compound & space group & system & functional & remark & result \\
\hline
tetragonal LaSi2 & #141 & defect pair of N at an interstitial site and a Si vacancy, in a hole beside the vacant site & r2SCAN meta-GGA & not checked against measurements & relative formation energy of N (most stable site = 0) under extreme La-rich conditions, at which a native defect forms at no energy cost 0.00 eV; relative formation energy of N (most stable site = 0) under extreme Si-rich conditions, at which a native defect forms at no energy cost 0.75 eV; formation energy relative to the most stable N site, at the midpoint of the chemical potential range 0.04 eV \\
trigonal Ni2Al3 & #164 & defect pair of N at an interstitial site and an Al vacancy, Al(2d) vacancy & r2SCAN meta-GGA & not checked against measurements; a lower pair with a displaced host atom isn't counted; only metastable, as the same atoms are lower as a pair & relative formation energy of N (most stable site = 0) under extreme Ni-rich conditions, at which a native defect forms at no energy cost 2.23 eV; relative formation energy of N (most stable site = 0) under extreme Al-rich conditions, at which a native defect forms at no energy cost 3.75 eV; formation energy relative to the most stable N site, at the midpoint of the chemical potential range 2.93 eV \\
monoclinic CuAl & #12 & N at a vacancy of Cu near Cu on Al's site, one Al(2d) atom replaced, β of 125° & DFT (PBEsol) & not checked against measurements; a lower pair with a displaced host atom isn't counted; probably only metastable against splitting into two defects & relative formation energy of N (most stable site = 0) under extreme Cu-rich conditions, at which a native defect forms at no energy cost 0.66 eV; relative formation energy of N (most stable site = 0) under extreme Al-rich conditions, at which a native defect forms at no energy cost 1.59 eV; formation energy relative to the most stable N site, at the midpoint of the chemical potential range 1.13 eV \\
orthorhombic ScSi & #63 & defect pair of N at an interstitial site and a Sc vacancy & RPBE & not checked against measurements; probably only metastable against splitting into two defects & relative formation energy of N (most stable site = 0) under extreme Sc-rich conditions, at which a native defect forms at no energy cost 5.03 eV; relative formation energy of N (most stable site = 0) under extreme Si-rich conditions, at which a native defect forms at no energy cost 0.86 eV; formation energy relative to the most stable N site, at the midpoint of the chemical potential range 2.49 eV \\